DFT results

CaPtTeO6 (space group P312), n-type carriers by r²SCAN + SOC → S at carrier concentration 1e+18 cm⁻³ and T = 300 K -647 uV/K, S at carrier concentration 1e+19 cm⁻³ and T = 300 K -450 uV/K, S at carrier concentration 1e+20 cm⁻³ and T = 300 K -260 uV/K, S at carrier concentration 1e+21 cm⁻³ and T = 300 K -118 uV/K
Sr3V2O3S4 (space group P63), T/K = 600 by DFT-r2SCAN → phonon thermal conductivity 0.83 W/m·K, phonon thermal conductivity of the isotopically pure crystal 0.84 W/m·K, lattice thermal conductivity at a grain size of 100 nm 0.76 W/m·K, thermal diffusivity α (lattice only) 0.42 mm²/s, volumetric heat capacity at constant volume 1.98 MJ/(m³ K), specific-heat-weighted anharmonic phonon linewidth in percent of frequency 6.1